Relaxed structures from a DFT study of these cases:
- the reaction GaCl3* + CH3CN(g) → GaCl3(CH3CN)* at a top Ga atom (originally bonded to 3 O) on bare β-Ga2O3(010)
- the reaction GaCl3(CH3CN)* + 3 H* (on O) → Ga vacancy holding 3 H + GaCl3(CH3CN)(g) at a top Ga atom (originally bonded to 3 O) on bare β-Ga2O3(010)
- the reaction Ga* + 3 HCl(g) + CH3CN(g) → Ga vacancy holding 3 H + GaCl3(CH3CN)(g) at a top Ga atom (originally bonded to 3 O) on bare β-Ga2O3(010)
- the etch reaction 1/2 Ga2O3(s) + 3 HCl(g) + CH3CN(g) → GaCl3(CH3CN)(g) + 1.5 H2O(g) of bulk Ga2O3 (C2/m)
- a top Ga atom (originally bonded to 3 O) carrying 3 Cl (the surface has 3 H on its O atoms) on bare β-Ga2O3(010)
- a top Ga atom (originally bonded to 3 O) carrying 3 Cl and 1 CH3CN (the surface has 3 H on its O atoms) on bare β-Ga2O3(010)

They can include metastable forms and reference structures, such as a clean host or a free molecule. Learned potentials proposed many of the starting structures, and made any amorphous part.

A slab (2 C, 3 Cl, 48 Ga, 6 H, 1 N and 72 O atoms), relaxed in r2SCAN+rVV10 with the first 40 atoms held:
132
Lattice="11.595 0 0 -2.9132 11.8541 0 0 0 27.5" pbc="T T F"
O 1.456 0.069 6.014
O 7.253 0.069 6.014
O 1.499 3.641 6.036
O 7.296 3.641 6.036
O 4.134 3.983 6
O 9.931 3.983 6
O -1.263 7.878 6
O 4.535 7.878 6
O 1.372 8.219 6.035
O 7.17 8.219 6.035
O 1.416 11.791 6.014
O 7.213 11.791 6.014
Ga 1.415 1.8 6.404
Ga 7.213 1.8 6.404
Ga -0.049 4.481 6.366
Ga 5.748 4.481 6.366
Ga 2.92 7.38 6.366
Ga 8.718 7.38 6.366
Ga 1.456 10.06 6.404
Ga 7.253 10.06 6.404
Ga 4.34 0.983 7.488
Ga 10.137 0.983 7.488
Ga 3.006 4.064 7.471
Ga 8.803 4.064 7.471
Ga -0.135 7.796 7.471
Ga 5.663 7.796 7.471
Ga -1.469 10.877 7.488
Ga 4.329 10.877 7.488
O 0.099 5.854 7.574
O 5.896 5.854 7.574
O 2.772 6.006 7.574
O 8.57 6.006 7.574
O 0.068 2.008 7.723
O 5.866 2.008 7.723
O 2.818 2.07 7.684
O 8.616 2.07 7.684
O 0.053 9.79 7.684
O 5.85 9.79 7.684
O 2.803 9.852 7.722
O 8.6 9.852 7.722
O 4.205 4.069 9.036
O 9.993 4.076 9.031
O -1.336 7.781 9.035
O 4.479 7.791 9.043
O 4.301 0.025 9.124
O 10.094 0.035 9.136
O 1.578 3.871 9.087
O 7.355 3.869 9.142
O 1.292 7.987 9.101
O 7.121 8.005 9.148
O -1.418 11.825 9.12
O 4.348 11.829 9.119
Ga 1.344 1.879 9.241
Ga 0.03 4.896 9.175
Ga 5.808 4.925 9.178
Ga 8.641 6.939 9.191
Ga 2.857 6.96 9.171
Ga 1.528 9.976 9.192
Ga 7.132 1.876 9.254
Ga 7.334 9.987 9.297
Ga 3.001 4.021 10.51
Ga 8.824 4.017 10.502
Ga -0.151 7.782 10.491
Ga 5.657 7.887 10.535
O 2.791 2.069 10.628
O 0.067 9.784 10.631
O 5.858 9.785 10.603
Ga 4.327 10.793 10.647
Ga 4.314 1.021 10.682
Ga 10.142 1.02 10.692
O 0.155 1.885 10.725
O 8.582 2.072 10.672
O 0.06 5.903 10.681
O 2.881 5.935 10.658
O 8.596 5.923 10.705
O 5.886 5.984 10.664
O 2.713 9.942 10.72
Ga -1.463 10.906 10.711
O 5.942 1.861 10.767
O 8.528 10.035 10.819
O 1.551 3.937 12.029
O 4.292 3.992 11.996
O 10.014 4.036 12.027
O -1.335 7.841 12.031
O 1.455 7.944 12.044
O 4.482 7.882 12.1
Ga 1.371 9.944 12.078
O 7.241 3.829 12.18
Ga 5.786 4.973 12.193
O 1.433 11.834 12.244
O 4.49 11.823 12.223
O 1.605 0.024 12.277
O 10.036 0.068 12.337
Ga 1.288 1.941 12.343
Ga 7.057 1.875 12.319
Ga 0.01 4.933 12.304
Ga 2.948 6.858 12.266
Ga 8.714 6.895 12.297
O 7.264 8.056 12.292
H 5.434 11.674 12.475
Ga 7.733 10.007 12.588
Ga 2.965 4.117 13.329
Ga 0.03 7.721 13.317
Ga 8.738 4.048 13.352
Ga 5.705 7.941 13.478
O 0.023 2.291 13.636
O 2.819 2.34 13.602
O 0.317 9.513 13.624
Ga 10.163 1.314 13.742
O 8.534 2.244 13.732
O 6.012 6.033 13.714
Ga 3.991 0.945 13.844
O 3.008 5.842 13.759
O 8.538 5.8 13.806
O -0.021 6.001 13.779
O 6.148 9.772 13.754
O 5.744 1.738 13.852
H 7 5.928 13.935
O 8.996 9.949 13.926
Ga -1.045 10.852 13.896
H 6.288 1.43 14.594
O 0.065 11.817 14.949
H 9.284 7.202 15.535
Cl 4.565 8.089 15.495
Ga 5.746 10.231 15.462
Cl 10.152 0.269 15.738
Cl 4.029 11.35 16.147
H -1.388 8.608 16.164
C 9.371 7.933 16.35
C 8.158 8.695 16.426
N 7.165 9.269 16.522
H 9.529 7.402 17.291

A slab (2 C, 3 Cl, 48 Ga, 6 H, 1 N and 72 O atoms), relaxed in r2SCAN+rVV10 with the first 40 atoms held:
132
Lattice="11.595 0 0 -2.9132 11.8541 0 0 0 27.5" pbc="T T F"
O 1.456 0.069 6.014
O 7.253 0.069 6.014
O 1.499 3.641 6.036
O 7.296 3.641 6.036
O 4.134 3.983 6
O 9.931 3.983 6
O -1.263 7.878 6
O 4.535 7.878 6
O 1.372 8.219 6.035
O 7.17 8.219 6.035
O 1.416 11.791 6.014
O 7.213 11.791 6.014
Ga 1.415 1.8 6.404
Ga 7.213 1.8 6.404
Ga -0.049 4.481 6.366
Ga 5.748 4.481 6.366
Ga 2.92 7.38 6.366
Ga 8.718 7.38 6.366
Ga 1.456 10.06 6.404
Ga 7.253 10.06 6.404
Ga 4.34 0.983 7.488
Ga 10.137 0.983 7.488
Ga 3.006 4.064 7.471
Ga 8.803 4.064 7.471
Ga -0.135 7.796 7.471
Ga 5.663 7.796 7.471
Ga -1.469 10.877 7.488
Ga 4.329 10.877 7.488
O 0.099 5.854 7.574
O 5.896 5.854 7.574
O 2.772 6.006 7.574
O 8.57 6.006 7.574
O 0.068 2.008 7.723
O 5.866 2.008 7.723
O 2.818 2.07 7.684
O 8.616 2.07 7.684
O 0.053 9.79 7.684
O 5.85 9.79 7.684
O 2.803 9.852 7.722
O 8.6 9.852 7.722
O 4.195 4.078 9.039
O 9.988 4.1 9.036
O -1.347 7.789 9.033
O 4.474 7.788 9.044
O 4.292 0.018 9.12
O 10.106 0.021 9.129
O 1.568 3.874 9.099
O 7.355 3.877 9.129
O 1.288 7.991 9.114
O -1.413 11.829 9.114
O 4.35 11.824 9.118
Ga 1.343 1.884 9.241
Ga 0.022 4.907 9.183
Ga 5.808 4.92 9.177
Ga 8.634 6.93 9.191
Ga 2.852 6.957 9.175
O 7.114 7.999 9.151
Ga 1.538 9.974 9.187
Ga 7.148 1.877 9.276
Ga 7.328 9.979 9.294
Ga 2.992 4.023 10.511
Ga 8.811 4.003 10.513
Ga -0.174 7.795 10.487
Ga 5.648 7.876 10.536
O 2.79 2.069 10.631
O 8.618 2.077 10.608
O 0.064 9.781 10.65
O 5.86 9.779 10.618
Ga 4.327 1.032 10.661
Ga 10.129 1.014 10.683
O 0.157 1.86 10.728
O 0.065 5.928 10.689
O 2.854 5.938 10.667
O 8.609 5.929 10.712
O 5.874 5.97 10.672
O 2.723 9.945 10.713
Ga 4.338 10.811 10.656
Ga -1.473 10.898 10.685
O 5.949 1.86 10.77
O 8.528 10.022 10.82
O 1.526 3.928 12.045
O 4.26 3.994 11.999
O 10.031 4.037 12.032
O 7.27 3.829 12.132
O -1.334 7.862 12.054
O 4.476 7.869 12.097
O 1.477 7.977 12.106
Ga 1.397 9.947 12.068
Ga 5.79 4.928 12.192
O 1.407 11.83 12.237
O 4.462 11.835 12.229
O 1.612 0.026 12.258
O 10.02 0.048 12.328
Ga 1.246 1.952 12.342
Ga 0.003 4.957 12.308
Ga 2.95 6.843 12.282
Ga 8.713 6.893 12.301
O 7.26 8.052 12.303
Ga 6.92 1.875 12.473
H 5.401 11.699 12.492
Ga 7.676 10.002 12.573
Ga 8.736 4.032 13.345
Ga 2.949 4.091 13.343
Ga 0.035 7.73 13.329
Ga 5.691 7.912 13.479
O 2.743 2.311 13.649
Ga 4.143 1.133 13.732
Ga 10.122 1.284 13.749
O 0.019 2.206 13.679
O 8.544 2.248 13.727
O 6.008 6.009 13.706
O 0.315 9.543 13.675
O 5.705 1.95 13.834
O 2.979 5.818 13.77
O 8.539 5.79 13.802
O -0.023 6.015 13.794
O 6.114 9.743 13.771
Ga -1.085 10.816 13.763
H 6.994 5.904 13.928
O 8.954 9.968 13.927
O 0.154 11.838 14.879
H 0.699 11.151 15.287
H 9.088 7.041 15.502
Cl 4.488 8.034 15.457
Ga 5.662 10.198 15.471
Cl 10.069 0.221 15.749
H -1.521 8.354 16.223
Cl 3.952 11.25 16.231
C 9.193 7.726 16.357
C 8.028 8.558 16.444
N 7.073 9.195 16.527
H 9.296 7.138 17.27

A slab (2 C, 3 Cl, 48 Ga, 6 H, 1 N and 72 O atoms), relaxed in r2SCAN+rVV10 with the first 40 atoms held:
132
Lattice="11.595 0 0 -2.9132 11.8541 0 0 0 27.5" pbc="T T F"
O 1.456 0.069 6.014
O 7.253 0.069 6.014
O 1.499 3.641 6.036
O 7.296 3.641 6.036
O 4.134 3.983 6
O 9.931 3.983 6
O -1.263 7.878 6
O 4.535 7.878 6
O 1.372 8.219 6.035
O 7.17 8.219 6.035
O 1.416 11.791 6.014
O 7.213 11.791 6.014
Ga 1.415 1.8 6.404
Ga 7.213 1.8 6.404
Ga -0.049 4.481 6.366
Ga 5.748 4.481 6.366
Ga 2.92 7.38 6.366
Ga 8.718 7.38 6.366
Ga 1.456 10.06 6.404
Ga 7.253 10.06 6.404
Ga 4.34 0.983 7.488
Ga 10.137 0.983 7.488
Ga 3.006 4.064 7.471
Ga 8.803 4.064 7.471
Ga -0.135 7.796 7.471
Ga 5.663 7.796 7.471
Ga -1.469 10.877 7.488
Ga 4.329 10.877 7.488
O 0.099 5.854 7.574
O 5.896 5.854 7.574
O 2.772 6.006 7.574
O 8.57 6.006 7.574
O 0.068 2.008 7.723
O 5.866 2.008 7.723
O 2.818 2.07 7.684
O 8.616 2.07 7.684
O 0.053 9.79 7.684
O 5.85 9.79 7.684
O 2.803 9.852 7.722
O 8.6 9.852 7.722
O 4.205 4.072 9.035
O 10.005 4.076 9.029
O -1.337 7.778 9.037
O 4.48 7.777 9.042
O 4.283 0.028 9.124
O 10.108 0.027 9.126
O 1.577 3.868 9.095
O 7.368 3.874 9.129
O 1.301 7.994 9.107
O 7.114 7.987 9.142
O -1.425 11.834 9.119
O 4.348 11.82 9.144
Ga 1.321 1.881 9.223
Ga 0.032 4.901 9.17
Ga 5.82 4.919 9.177
Ga 8.641 6.93 9.196
Ga 2.857 6.959 9.172
Ga 1.574 9.983 9.208
Ga 7.126 1.862 9.258
Ga 7.315 9.978 9.292
Ga 3.006 4.029 10.494
Ga 8.837 3.995 10.497
Ga -0.148 7.807 10.487
Ga 5.654 7.893 10.531
O 8.592 2.083 10.644
O 0.075 9.789 10.633
O 5.865 9.788 10.62
Ga 4.317 1.024 10.674
Ga 10.11 1 10.68
O 0.124 1.905 10.719
O 5.888 1.949 10.726
O 2.763 2.073 10.652
O 0.049 5.921 10.667
O 2.85 5.926 10.66
O 8.609 5.901 10.712
O 5.873 5.965 10.676
O 2.736 9.978 10.744
Ga -1.474 10.877 10.686
O 8.537 9.982 10.789
Ga 4.374 10.897 10.796
O 4.247 3.985 12.014
O -1.338 7.837 12.034
O 1.444 7.953 12.043
O 1.476 3.922 12.055
O 10.026 3.991 12.064
O 4.464 7.867 12.08
Ga 1.394 9.973 12.074
O 1.586 0.019 12.242
Ga 1.343 1.922 12.208
O 7.206 3.78 12.205
Ga 5.77 4.941 12.197
O 4.284 0.018 12.253
O 7.351 0.037 12.3
O 10.163 0.047 12.296
Ga 6.977 1.804 12.325
Ga -0.028 4.991 12.28
Ga 2.929 6.866 12.26
Ga 8.704 6.898 12.292
O 7.237 8.035 12.254
Ga 7.683 9.992 12.541
Ga 8.701 4.04 13.349
Ga 2.913 4.129 13.321
Ga 0.029 7.745 13.318
Ga 5.684 7.908 13.45
O 2.704 2.354 13.64
O 0.326 9.539 13.62
Ga 9.951 1.145 13.728
O 0.003 2.076 13.693
O 5.989 6.023 13.725
O 8.519 2.269 13.808
O 2.964 5.848 13.758
O 8.504 5.795 13.789
O -0.031 6.019 13.78
O 6.163 9.69 13.809
Ga -1.075 10.832 13.85
Ga 3.926 0.967 13.856
O 5.632 1.814 13.9
H 6.99 5.923 13.923
O 8.979 9.914 13.87
H 0.532 1.977 14.497
H 6.184 1.461 14.616
O 2.852 0.01 14.938
Cl 4.292 8.127 15.369
H 9.406 8.536 15.415
Ga 5.49 10.169 15.416
Cl 10.084 0.207 15.732
Cl 3.901 11.432 16.122
H 8.896 6.993 16.159
C 9.046 8.059 16.341
C 7.799 8.714 16.582
N 6.797 9.274 16.687
H -1.852 8.224 17.162

A slab (2 C, 3 Cl, 48 Ga, 6 H, 1 N and 72 O atoms), relaxed in r2SCAN+rVV10 with the first 40 atoms held:
132
Lattice="11.595 0 0 -2.9132 11.8541 0 0 0 27.5" pbc="T T F"
O 1.456 0.069 6.014
O 7.253 0.069 6.014
O 1.499 3.641 6.036
O 7.296 3.641 6.036
O 4.134 3.983 6
O 9.931 3.983 6
O -1.263 7.878 6
O 4.535 7.878 6
O 1.372 8.219 6.035
O 7.17 8.219 6.035
O 1.416 11.791 6.014
O 7.213 11.791 6.014
Ga 1.415 1.8 6.404
Ga 7.213 1.8 6.404
Ga -0.049 4.481 6.366
Ga 5.748 4.481 6.366
Ga 2.92 7.38 6.366
Ga 8.718 7.38 6.366
Ga 1.456 10.06 6.404
Ga 7.253 10.06 6.404
Ga 4.34 0.983 7.488
Ga 10.137 0.983 7.488
Ga 3.006 4.064 7.471
Ga 8.803 4.064 7.471
Ga -0.135 7.796 7.471
Ga 5.663 7.796 7.471
Ga -1.469 10.877 7.488
Ga 4.329 10.877 7.488
O 0.099 5.854 7.574
O 5.896 5.854 7.574
O 2.772 6.006 7.574
O 8.57 6.006 7.574
O 0.068 2.008 7.723
O 5.866 2.008 7.723
O 2.818 2.07 7.684
O 8.616 2.07 7.684
O 0.053 9.79 7.684
O 5.85 9.79 7.684
O 2.803 9.852 7.722
O 8.6 9.852 7.722
O 4.192 4.068 9.048
O 10.001 4.087 9.018
O -1.342 7.781 9.035
O 4.283 0.014 9.118
O 10.086 0.019 9.111
O 1.574 3.877 9.086
O 7.337 3.863 9.143
O 4.509 7.801 9.072
O 1.293 7.986 9.12
O 7.107 8.001 9.128
O -1.417 11.84 9.102
O 4.345 11.812 9.14
Ga 1.335 1.894 9.222
Ga 0.031 4.913 9.182
Ga 5.801 4.921 9.192
Ga 8.633 6.938 9.185
Ga 2.882 6.975 9.178
Ga 1.528 9.963 9.193
Ga 7.314 9.977 9.237
Ga 7.119 1.871 9.303
Ga 2.984 4.043 10.515
Ga 8.828 4.004 10.479
Ga -0.187 7.778 10.512
Ga 10.093 1.029 10.649
O 8.584 2.095 10.612
Ga 5.715 7.85 10.598
O 0.036 9.775 10.632
Ga 4.292 1.006 10.669
O 0.119 1.889 10.675
O 2.762 2.059 10.652
O 0.013 5.903 10.703
O 5.846 5.936 10.702
O 8.571 5.904 10.681
O 2.826 5.951 10.667
O 5.895 9.83 10.69
O 2.688 9.962 10.737
O 8.526 9.991 10.729
Ga 4.318 10.811 10.69
Ga -1.491 10.889 10.655
O 5.932 1.789 10.827
O 1.504 3.932 11.996
O 4.24 3.976 12.024
O 9.94 4.029 12.046
O 4.405 7.903 12.023
O -1.413 7.855 12.054
O 1.371 7.968 12.098
O 7.14 8.016 12.122
Ga 1.334 9.921 12.082
O 1.511 0.005 12.235
O 1.294 11.803 12.248
O 10.023 0.074 12.275
Ga 1.235 1.957 12.26
O 7.106 3.785 12.289
Ga -0.054 4.908 12.319
Ga 5.715 5.003 12.283
Ga 2.881 6.879 12.286
Ga 8.614 6.896 12.27
Ga 7.431 9.961 12.29
O 4.344 11.796 12.297
Ga 6.831 1.856 12.569
H 5.009 11.417 12.893
Ga 2.89 4.093 13.324
Ga 8.637 4.051 13.363
Ga -0.069 7.706 13.355
Ga 10.13 1.351 13.632
O -0.008 2.334 13.556
Ga 5.37 8.037 13.589
O 0.166 9.548 13.64
Ga 4.03 1.062 13.74
O 2.699 2.319 13.666
O 2.934 5.807 13.741
Ga -1.223 10.776 13.736
O 8.517 2.232 13.783
O 8.41 5.811 13.752
O -0.063 5.982 13.784
O 5.879 6.175 13.775
O 6.17 9.724 13.796
O 8.716 10.035 13.829
O 5.66 1.716 13.99
H 6.871 6.085 13.988
O 2.746 0.042 14.88
Cl 3.594 8.438 14.901
H 2.208 0.785 15.196
Ga 7.351 9.996 15.214
Cl 10.712 0.373 15.701
H 6.195 0.53 15.771
Cl 8.072 8.394 16.445
N 5.633 10.469 16.41
H 2.545 10.87 16.381
C 4.604 10.972 16.5
C 3.323 11.616 16.559
H 6.089 0.227 17.534

A slab (2 C, 3 Cl, 48 Ga, 6 H, 1 N and 72 O atoms), relaxed in r2SCAN+rVV10 with the first 40 atoms held:
132
Lattice="11.595 0 0 -2.9132 11.8541 0 0 0 27.5" pbc="T T F"
O 1.456 0.069 6.014
O 7.253 0.069 6.014
O 1.499 3.641 6.036
O 7.296 3.641 6.036
O 4.134 3.983 6
O 9.931 3.983 6
O -1.263 7.878 6
O 4.535 7.878 6
O 1.372 8.219 6.035
O 7.17 8.219 6.035
O 1.416 11.791 6.014
O 7.213 11.791 6.014
Ga 1.415 1.8 6.404
Ga 7.213 1.8 6.404
Ga -0.049 4.481 6.366
Ga 5.748 4.481 6.366
Ga 2.92 7.38 6.366
Ga 8.718 7.38 6.366
Ga 1.456 10.06 6.404
Ga 7.253 10.06 6.404
Ga 4.34 0.983 7.488
Ga 10.137 0.983 7.488
Ga 3.006 4.064 7.471
Ga 8.803 4.064 7.471
Ga -0.135 7.796 7.471
Ga 5.663 7.796 7.471
Ga -1.469 10.877 7.488
Ga 4.329 10.877 7.488
O 0.099 5.854 7.574
O 5.896 5.854 7.574
O 2.772 6.006 7.574
O 8.57 6.006 7.574
O 0.068 2.008 7.723
O 5.866 2.008 7.723
O 2.818 2.07 7.684
O 8.616 2.07 7.684
O 0.053 9.79 7.684
O 5.85 9.79 7.684
O 2.803 9.852 7.722
O 8.6 9.852 7.722
O 4.196 4.076 9.043
O 9.993 4.091 9.031
O -1.342 7.784 9.035
O 4.288 0.015 9.113
O 10.101 0.022 9.125
O 1.57 3.873 9.099
O 7.352 3.874 9.136
O 4.49 7.785 9.059
O 1.294 7.988 9.113
O 7.118 7.997 9.148
O -1.414 11.835 9.11
O 4.344 11.826 9.12
Ga 1.335 1.887 9.237
Ga 0.024 4.906 9.178
Ga 5.809 4.924 9.181
Ga 8.638 6.928 9.194
Ga 2.865 6.962 9.176
Ga 1.532 9.967 9.185
Ga 7.143 1.877 9.281
Ga 7.323 9.978 9.286
Ga 2.994 4.031 10.513
Ga 8.823 3.999 10.509
Ga -0.173 7.792 10.496
Ga 4.315 1.033 10.643
O 2.78 2.073 10.644
O 8.609 2.077 10.615
Ga 5.679 7.876 10.564
O 0.056 9.782 10.634
O 5.861 9.79 10.621
Ga 10.119 1.008 10.681
O 0.141 1.868 10.718
O 0.056 5.922 10.682
O 2.853 5.943 10.672
O 8.608 5.916 10.709
O 5.868 5.962 10.682
O 2.712 9.951 10.716
Ga 4.331 10.808 10.657
Ga -1.481 10.898 10.678
O 5.939 1.85 10.781
O 8.522 10.02 10.802
O 1.515 3.93 12.045
O 4.258 3.986 12.014
O 10.031 4.012 12.037
O -1.348 7.858 12.053
O 4.466 7.891 12.104
O 1.443 7.976 12.095
Ga 1.377 9.941 12.06
O 1.609 0.03 12.241
O 7.234 3.796 12.171
Ga 5.783 4.939 12.21
O 7.212 8.033 12.234
O 1.388 11.83 12.218
O 4.461 11.827 12.236
O 10.001 0.042 12.323
Ga 1.241 1.954 12.316
Ga -0.011 4.97 12.303
Ga 2.936 6.875 12.277
Ga 8.692 6.896 12.302
Ga 6.909 1.858 12.484
Ga 7.66 9.979 12.548
H 5.41 11.706 12.484
Ga 8.727 4.027 13.346
Ga 2.929 4.135 13.336
Ga 0.003 7.751 13.352
Ga 5.669 7.906 13.503
Ga 4.094 1.113 13.681
Ga 10.131 1.272 13.749
O 0.053 2.164 13.691
O 2.751 2.362 13.693
O 6.002 6.018 13.726
O 0.314 9.577 13.653
O 8.545 2.238 13.756
O 8.51 5.779 13.771
O 2.984 5.854 13.767
O -0.006 6.023 13.782
O 6.187 9.696 13.847
Ga -1.118 10.787 13.757
O 5.714 1.815 13.895
H 7.003 5.918 13.937
O 8.936 9.936 13.874
O 2.864 0.091 14.869
H 2.306 0.843 15.134
Cl 4.42 8.108 15.449
Ga 5.995 10.008 15.626
Cl 10.194 0.227 15.743
N 4.444 11.18 16.048
H 5.79 1.982 16.088
C 6.623 0.142 16.383
C 5.732 1.173 16.824
H 4.712 0.783 16.861
Cl 6.981 9.241 17.364
H 6.033 1.512 17.815

A molecule (2 C, 3 Cl, 1 Ga, 3 H and 1 N atoms), relaxed in r2SCAN+rVV10:
10
pbc="F F F"
Ga -1.124 1.699 -1.206
Cl 0.52 2.651 -2.187
Cl -2.413 0.511 -2.433
Cl -2.056 2.793 0.379
N -0.149 0.236 -0.15
C 0.395 -0.59 0.429
C 1.077 -1.627 1.154
H 2.136 -1.38 1.235
H 0.965 -2.574 0.626
H 0.649 -1.717 2.153
